Simulation summary

In experiments on AgInS2 (I-42d), the band gap is 1.87 eV (tetragonal chalcopyrite). We ran HSE06 on chalcopyrite silver indium sulfide and found that its calculated VBM–CBM gap is 1.48 eV.
We ran r²SCAN+rVV10 on Cs2Hf6P3Te6 (#162) and found that its calculated VBM–CBM gap is 0.00 eV.